gaseous WH3⁺, quintet, rearranged, cation of: tungsten trihydride by ωB97X-D3(BJ) (remark: a ground state's spin is unsure) → distance between the closest pair of tungsten and hydrogen atoms 1.677 Å